Computed values

rhombohedral ordered ZnS0.125Te0.875 (R3m), neutral point defect Va_Te (site 6 of 7), 48-atom cell, μi = μi(pure element) by PET-OMAD-S (machine-learned potential) (remark: doubtful: the cells may differ in a second way, such as a distortion that only some of them made, so their differences needn't come from the stated change) => formation energy 2.91 eV